## Pb2Nb2O7 in C2/m
PBEsol results
mean electron effective mass: 1.32 m_e

## SnHg3S4 in P-43m, +1% biaxial strain in the (001) plane
v2-sregTM results
mean electron effective mass: 0.31 m_e

## alpha-UH₂O₄
r2SCAN results
remark: doubtful
mean electron effective mass: 4.18 m_e

## ZrGeSiN₄ in No. 74
HSE06 results
mean electron effective mass: 0.41 m_e

## Al₇As₄Sb₃ in No. 146
LDA results
mean electron effective mass: 0.31 m_e

## Mg₅SSeTe₃ in No. 160, uniaxially strained by +2.4% along [11̄00]
r2SCAN results
mean electron effective mass: 0.24 m_e

## lithium yttrium arsenide Li₃YAs₂ in No. 164, lattice parameters set to Li₃AcAs₂ values
MGGAC results
mean electron effective mass: 0.45 m_e

## Rb4Te3Se in Pm, +3% biaxial strain in the (001) plane
PBEsol results
mean electron effective mass: 0.55 m_e

## C₂N₂Te₃ in No. 62, biaxially strained by +1.2% in the (100) plane
rev-vdW-DF2 results
mean electron effective mass: 0.61 m_e

## C₉H₃BCl₄F₂N₂ in No. 2, at a pressure of 1.5 GPa
HISS results
mean electron effective mass: 2.14 m_e

## LaSnSbO₆ in No. 163
TM results
mean electron effective mass: 0.42 m_e

## Ge₂SSeTe₂ in No. 3
PBEsol results
mean electron effective mass: 0.27 m_e

## Cs₂LiNF₆ in No. 225, at a pressure of 9 GPa
HSE06 results
mean electron effective mass: 1.66 m_e

## K₂Al₂S₃Te in No. 5, lattice parameters set to Ag₂Al₂S₃Te values
PBEsol results
mean electron effective mass: 0.52 m_e

## CsCNS in No. 57
PBEsol results
mean electron effective mass: 1.02 m_e

## As2SO2 in C2, +4.5% biaxial strain in the (001) plane, other dimensions held
HSE06+D3 results
mean electron effective mass: 0.90 m_e

## C6F6 in P21/c
MVS results
mean electron effective mass: 0.72 m_e

## copper cobalt sulfide CuCoS₂ in No. 194
r2SCAN results
remark: doubtful
mean electron effective mass: 0.50 m_e

## LiAgSiSSe₂ in No. 4
PBEsol results
mean electron effective mass: 0.26 m_e

## Cs₄Sr₂Cl₄IBr₃ in No. 38
HSE06 results
mean electron effective mass: 0.38 m_e

## magnesium thallium cadmium fluoride MgTl₂CdF₆ in No. 123, at a pressure of 12 GPa
GAM results
mean electron effective mass: 0.45 m_e

## PbBeZn2Se4 in P3m1
PBEsol results
remark: doubtful: the gap is so narrow that the bands may be inverted
mean electron effective mass: 0.86 m_e

## intermetallic Nb₂Rh₂GaBi in No. 122
HSE12s results
remark: doubtful
mean electron effective mass: 0.26 m_e

## BeZn2Se2Te in P3m1, +2.25% biaxial strain in the (10-10) plane, other dimensions held
PBEsol results
mean electron effective mass: 0.11 m_e